First-principles data

Compound, Symmetry, Functional, Remark, Enthalpy of formation [eV atom⁻¹], measured
rhombohedral Al4InAs4Sb, "R3m, #160", SG4, doubtful: it includes the strain energy of another functional's geometry, -0.22, -
Hf4C2AsS, P-6m2, PBEsol, -, -1.24, -
VSiGe, P3212, HSE06, doubtful: it includes the strain energy of another functional's geometry, -0.33, -
monoclinic HgCd3S3Se, "Cm, #8", MACE-MPA-0 (machine-learned potential), -, -0.52, -
tetragonal Pb3Mn4Sc4Si, "I4mm, #107", HSE06, -, -0.37, -
rhombohedral AgCl (silver(I) chloride), "R3m, #160", r2SCAN, -, -0.59, "AgCl (cerargyrite, Fm-3m): formation enthalpy -127.07 kJ/mol, or -0.65849 eV/atom (298 K)"
tetragonal CdTe (cadmium telluride), "P42/mnm, #136", WC, doubtful: it includes the strain energy of another functional's geometry, -0.33, "CdTe (zincblende, F-43m): formation enthalpy -22.1 kcal/mol, or -0.479 eV/atom"
orthorhombic BiAg2SbSe4, "Imma, #74", PBEsol, -, -0.21, -
monoclinic GaAl5N2P3As, "Cm, #8", PET-OMat-S+D3(BJ) (machine-learned potential), -, -0.58, -
monoclinic Zn2Zr3Hf3O2, "Cm, #8", MACE-MPA-0 (machine-learned potential), -, -1.22, -
cubic Cu5O8, "F-43m, #216", LDA, doubtful: it includes the strain energy of another functional's geometry, -0.51, -
orthorhombic Ir10MoV, "Imm2, #44", SevenNet-0 (machine-learned potential), -, -0.27, -
W2NiB2, Immm, PBEsol, -, -0.50, -
tetragonal W2V, "I4/mmm, #139", r2SCAN, -, -0.10, -
cubic AuMgCa4, "F-43m, #216", r2SCAN, -, -0.37, -
orthorhombic CaSrNH, "Imma, #74", vdW-DF3-opt2, -, -0.87, -
monoclinic Hg2SeS, "Cm, #8", PBEsol, -, -0.20, -
Hf2TiSnTe2S6, Pm, SOGGA, doubtful: it includes the strain energy of another functional's geometry, -1.04, -
triclinic Al6RhCoTi8, "P1, #1", r2SCAN, doubtful: it includes the strain energy of another functional's geometry, -0.33, -
trigonal AgInSe2 (silver indium diselenide), "P3m1, #156", PBEsol, -, -0.29, AgInSe2 (I-42d): formation enthalpy -241.8 kJ/mol
monoclinic Sn4Ni2Co, "C2/m, #12", WC, doubtful: it includes the strain energy of another functional's geometry, -0.15, -
monoclinic NiCo3B4, "Cm, #8", LDA, doubtful: it includes the strain energy of another functional's geometry, -0.49, -
rhombohedral BaSb2Al2O7, "R32, #155", LDA, doubtful: it includes the strain energy of another functional's geometry, -2.67, -
rhombohedral CoRhLa6, "R-3, #148", SevenNet-0 (machine-learned potential), -, -0.24, -